With LDA, we obtain for Ba2ZrSnO6 (space group P4/mmm) (+1.2% biaxial strain in the (001) plane) an electron effective mass of 0.31 m_0.